Compound	Space group	Theory	Frequency of the lowest Γ-point optical mode (negative values denote imaginary frequencies) [cm-1]
Ta4Co5	I4/mmm, #139	DFT (PBEsol)	84.29
Ta3WMo	C2/m	DFT (PBEsol)	115.3